DFT results

formula & symmetry & functional & V/N [Å³/atom] \\
\hline
Hg$_{6}$MgTe$_{7}$ & R3m & GGA-PBEsol & 34.4 \\